First-principles data

[PBEsol on rescaled r2SCAN geometries] Ir (Fm-3m), free-standing 3.11 nm thick (111) film, 14 atomic layers, with 7.8 H atoms/nm² adsorbed in an ordered layer on the top face (remark: not checked against measurements): adsorption energy per H atom relative to ½ H₂ (negative = bound, no ZPE) = -0.60 eV
[RPBE on rescaled r2SCAN geometries] MoSi₂ (molybdenum silicide) (I4/mmm), unsupported 0.68-nm-thick nanosheet with (110) faces, made, 3 layers of atoms, upper face decorated with ordered hydrogen adatoms at an areal density of 5.6 nm⁻² (remark: not checked against measurements): adsorption energy per H atom relative to ½ H₂ (negative = bound, no ZPE) = 0.02 eV
[r2SCAN] Cu (Fm-3m), free-standing 0.76 nm thick (110) film, 6 atomic layers, with 5.5 H atoms/nm² adsorbed in an ordered layer on the top face (remark: not checked against measurements): adsorption energy per H atom relative to ½ H₂ (negative = bound, no ZPE) = -0.29 eV
[RPBE on rescaled r2SCAN geometries] NbAs (niobium arsenide) (I4₁md), unsupported 0.69-nm-thick nanosheet with (100) faces, made, 4 layers of atoms, upper face decorated with ordered hydrogen adatoms at an areal density of 2.4 nm⁻² (remark: not checked against measurements): adsorption energy per H atom relative to ½ H₂ (negative = bound, no ZPE) = -1.10 eV
[RPBE on rescaled r2SCAN geometries] Al-Sc compound Al₃Sc (Pm-3m), unsupported 0.61-nm-thick nanosheet with (100) faces, made, 3 atomic layers thick, Al-terminated top and bottom, top side covered with 6 ordered H adatoms per nm² (remark: not checked against measurements): adsorption energy per H atom relative to ½ H₂ (negative = bound, no ZPE) = -0.04 eV
[r2SCAN] Ru (P6₃/mmc), unsupported 0.64-nm-thick nanosheet with (0001) faces, made, 3 layers of atoms, upper face decorated with ordered hydrogen adatoms at an areal density of 7.9 nm⁻² (remark: not checked against measurements): adsorption energy per H atom relative to ½ H₂ (negative = bound, no ZPE) = -0.55 eV
[RPBE on rescaled r2SCAN geometries] Mo (Im-3m), unsupported 1.78-nm-thick nanosheet with (110) faces, made, 8 layers of atoms, upper face decorated with ordered hydrogen adatoms at an areal density of 7.1 nm⁻² (remark: not checked against measurements): adsorption energy per H atom relative to ½ H₂ (negative = bound, no ZPE) = -0.61 eV